compound  space group  system  method  remark  result
ordered Hf$_{0.25}$Zr$_{0.75}$O$_2$  I$\bar{4}$2m  aluminum replacing hafnium (Al$_{\mathrm{Hf}}$), under the most favorable growth conditions for the defect  r2SCAN with HSE06 band edges  -  formation energy with Fermi level in mid gap 0.45 eV
ordered SrNiAs$_{0.5}$P$_{0.5}$  P$\bar{6}$m2  -  r2SCAN  -  daylight through a 10 nm film 48 %
intermetallic TiNb$_3$Fe$_8$  R3m  -  r2SCAN+SOC  -  magnetic anisotropy constant -0.057 MJ/m³; magnetic anisotropy energy -0.0072 meV per magnetic atom
Ca$_2$Sc$_2$O$_5$ deposited on SiGe  -  -  r2SCAN  a learned potential made the glass; this method failed its lab check  insulator density 3.201 g/cm³; insulator's optical permittivity 3.581
intermetallic MnAl$_2$  I4$_1$/amd  -  r2SCAN+SOC  -  magnetic anisotropy constant 0.11 MJ/m³; magnetic anisotropy energy 0.029 meV per magnetic atom; magnetic anisotropy field 0.36 T; magnetic hardness parameter 0.48; bound on the energy product 118 kJ/m³
intermetallic MnPd$_4$Al  C2/m  -  r2SCAN+SOC  -  orbital moments (spins along [0.01 −0.27 1], Mn) 0.014 μB; orbital moments (spins along [0.88 1 0.48], Mn) 0.014 μB
intermetallic Ni$_2$IrSn  P4/mmm  -  r2SCAN  -  field gradient Vzz (Ir) -17.4 ×10²¹ V/m²; field gradient's asymmetry (Ir) 0.00
strontium aluminum fluoride (SrAlF$_6$)  Fm$\bar{3}$m  -  HSE06  -  calculated band gap 0.88 eV
potassium copper selenide (KCuSe)  P6$_3$/mmc  -  r2SCAN  -  hole polaron mass 0.57 m_e
CaZrO$_3$ (100) (Pnma)/Bi$_2$GeO$_5$ (110) (Cmc2$_1$) junction  -  -  r2SCAN+rVV10 with HSE06 band edges  this method missed its lab check  conduction offset (film less substrate) 1.50 eV
Ca4IrSb  C2/c  -  r2SCAN  -  field gradient Vzz (Ir) -30.7 ×10²¹ V/m²; field gradient's asymmetry (Ir) 0.41; quadrupole coupling size (Ir) 606 MHz; highest NQR line (Ir) 312 MHz; field gradient Vzz (Sb) 8.98 ×10²¹ V/m²; field gradient's asymmetry (Sb) 0.01
RbHgPdCl5  C2/c  -  r2SCAN+rVV10  -  quadrupole coupling size (Hg) 250 MHz; highest NQR line (Hg) 136 MHz
pyrochlore-type PbTcO$_3$  -  -  r2SCAN  -  Curie Weiss temperature 105 K
ZnS (zinc(II) sulfide)  P3m1  conduction-band electrons  HSE06+SOC  -  highest power factor over relaxation time (300 K) 1.6 ×10¹⁰ W/(m K² s); highest power factor over relaxation time (600 K) 4.8 ×10¹⁰ W/(m K² s); highest power factor over relaxation time (900 K) 8.4 ×10¹⁰ W/(m K² s)
WCoLa3O6S3  P63/m  F replacing O  HSE06  further charges may be stable  transition level above valence band (+1/0) 1.14 eV; transition level below conduction band (+1/0) 0.83 eV
intermetallic RhPt$_6$Sn  P4/mmm  -  r2SCAN+SOC  -  orbital moments (spins along c, Rh) 0.022 μB; orbital moments (spins along a, Rh) 0.062 μB
CaGd$_4$ON$_4$  I4/m  -  r2SCAN+SOC  -  orbital moments (spins along c, Gd) 0.012 μB; orbital moments (spins along a, Gd) 0.011 μB
intermetallic NiPd$_6$Cu$_2$  Fmmm  -  r2SCAN+SOC  -  orbital moments (spins along [1 −0.64 0.02], Ni) 0.069 μB; orbital moments (spins along [1 −0.64 0.02], Cu) 0.002 μB; orbital moments (spins along [−0.99 −0.17 1], Ni) 0.069 μB; orbital moments (spins along [−0.99 −0.17 1], Cu) 0.002 μB
Y3ScO6  Ia-3  Sc on Y's site, in the growth that favours it most  r2SCAN with HSE06 band edges  -  formation energy with Fermi level in mid gap 0.17 eV
Ni3VTe2S2  Cmm2  -  r2SCAN+SOC  -  magnetic anisotropy constant 0.30 MJ/m³; magnetic anisotropy energy 0.10 meV per magnetic atom; spin magnetisation 0.16 T
L10 NiCu  P4/mmm  -  r2SCAN  -  Curie temperature 76 K
intermetallic ZrCo$_2$Cu  P4/mmm  -  r2SCAN+SOC  -  magnetic anisotropy constant -0.37 MJ/m³; magnetic anisotropy energy -0.060 meV per magnetic atom
Mn2ZnC  R-3m  -  r2SCAN  -  elastic constant (C12) 30.7 GPa
potassium zinc gold telluride (KZnAuTe$_2$)  Cmme  197Au nuclear gamma resonance (NGR) spectrum  r2SCAN+rVV10  -  quadrupole splitting (Au) -4.66 mm/s; field gradient Vzz (Au) -41.2 ×10²¹ V/m²; field gradient's asymmetry (Au) 0.64